Simulation summary

Formula  Case  Functional  Remark  Initial-state contribution to the O 1s binding energy shift from the average over O atoms in the defect-free film [eV]  O 1s binding energy shift in the initial-state approximation, relative to the same atom without the defect [eV]
low-density a-InGaZnO₄ model with ρ = 5.24 g·cm⁻³  O atom (bonded to 3 In; 3.08 Å from the defect) at interstitial H (charge -1; as H on metal; nearest metals In at 1.8 Å, Zn at 2.0 Å, Zn at 2.4 Å, Zn at 2.5 Å and In at 3.2 Å)  r2SCAN  not checked against measurements; a learned potential made the glass; usually not the lowest form at this charge; without the cell's charged background, about 0.2 eV higher per unit of positive charge; with the core hole its sign may differ  -0.34  -0.34